Crystal; Space group; Theory; Remark; Result
Sc3Zr2Bi3(10-12) surface; P63/mcm, hexagonal; r²SCAN+rVV10; -; work function 3.70 eV
Mg2TaN3(10-1) surface; C2/m, monoclinic; DFT (r2SCAN); on (10−1), next to N and Ta; "barrier to splitting gaseous H2 in r2SCAN 0.4 eV; barrier to splitting adsorbed H2 in r2SCAN 0.46 eV; transition-state energy for splitting H2 in r2SCAN 0.40 eV; energy of H2's fragments side by side in r2SCAN -0.50 eV"